Computed values

Q: What does GGA-PBEsol give for Ba2Cu2BiAs (Pmma)?
A: The energy relative to the P-6m2 order with 0% unlike pairs is -11.13 meV/atom.

Q: What does GGA-PBEsol give for Cs2PdO2 (#71) (remark: doubtful)?
A: The mean electronic relative permittivity is 5.630 and the long-wavelength refractive index (mean over directions) is 2.373.

Q: What does r²SCAN give for SiPtGe (#62) (with the lattice vectors of SiCoGe)?
A: The calculated band gap is 0.00 eV.

Task: estimate the SevenNet-0 (machine-learned potential) result for MgAl2N (#194) (remark: doubtful: it relaxed to a cell whose proportions differ from the given one's by over 8%).
Answer: formation energy -0.30 eV per atom

Task: estimate the GGA-PBEsol result for Hf2Cu2AlSiAs2 (#115).
Answer: formation energy -0.54 eV per atom

Task: estimate the optB86b-vdW result for Ta5Ti3 (#229) (with the lattice vectors of Ta5W3).
Answer: density of states within about 0.2 eV of the Fermi level 1.744 states/eV per atom

Task: estimate the PBEsol+SOC result for CaLiP (#194) (with the lattice vectors of SrLiP).
Answer: calculated smallest direct gap 1.396 eV

Q: What does GGA-PBEsol give for LaNiGaSi (Cmcm)?
A: The lowest optical phonon at the zone centre (negative if imaginary) is 80.43 cm⁻¹.

Task: estimate the optB88-vdW result for α-La2WO6.
Answer: hole mass (harmonic mean over directions) 3.462 m_e

Task: estimate the GGA-PBEsol result for W2RuPt2Si4 (#156).
Answer: density of states within about 0.2 eV of the Fermi level 0.426 states/eV per atom, shear modulus (Hill average) 51.00 GPa, Young's modulus (Hill average) 141.1 GPa, elastic constant C11 275.7 GPa, elastic constant C12 168.7 GPa and elastic constant C13 159.7 GPa

Task: estimate the GGA-PBEsol result for AlSiO3 (#162) (+2% uniaxial strain parallel to [1-100]).
Answer: mean electron effective mass 1.06 electron masses

Task: estimate the GGA-PBEsol result for NiGe2SeTe2 (#139) (remark: not the ground state; doubtful).
Answer: volume 21.7 Å³ per atom

Q: What does PET-OMAD-S (machine-learned potential) give for B4AlP3As2 (#44)?
A: The bulk modulus is 128 GPa.

Task: estimate the r²SCAN result for CrC (chromium monocarbide) (#63) (with the lattice vectors of CrB).
Answer: density of states within about 0.2 eV of the Fermi level 0.711 states/eV per atom and mean Fermi velocity 3.314 10⁵ m/s

Q: What does HSE give for ordered Hf0.25Zr0.75S1.5Se0.5 (#156)?
A: The mean electron effective mass is 0.64 electron masses.

Q: What does r²SCAN give for Cu2Pt (#164)?
A: The volume is 13.1 Å³ per atom.